crystal; symmetry; case; theory; result
Cd4Ti2N; P-3m1; -; DFT (r2SCAN); K0 98 GPa
Cr5Na4O10; C2/m; -; r2SCAN+U; formation energy from the elements -2.24 eV/atom
Au3W9C8; P-6m2; rich: C; DFT (r2SCAN); "surface energy γ of the lowest-energy face in its most stable termination at the carbon-rich limit 0.78 J/m^2; WF of the most easily formed facet in its most stable termination at the carbon-rich chemical potential limit 5.03 eV"
Mo2Ta2O11; R-3m; -; G0W0 with spin-orbit coupling; theoretical energy band gap 4.43 eV
AlHSiO4; P2/m; -; DFT (r2SCAN); theoretical energy band gap 6.46 eV
ilmenite-type MnZnO3; -; -; DFT (r2SCAN); "modulus of rigidity 63 GPa; Young's modulus E 172 GPa"
(110)-oriented LaPbS surface; Pmmn; -; r2SCAN+rVV10; WF 3.19 eV
(101)-oriented Pt2Nb surface; Immm; -; RPBE; Ead of H using RPBE -0.27 eV
LiNiBi; P63/mmc; -; r2SCAN+rVV10; "mass density 9.05 g/cm^3; crystal binding energy relative to isolated atoms 3.19 eV/atom; electronic DOS g(EF) 0.405 per eV per atom"
La2BiO2; Cmce; -; DFT (r2SCAN); formation energy from the elements -2.95 eV/atom
W4Na15O20; P-1; -; r2SCAN+U; mean atomic volume 12.3 Å³/atom
In3GaO6; R3; (0001) surface; DFT (r2SCAN); γ_surf 1.27 J/m^2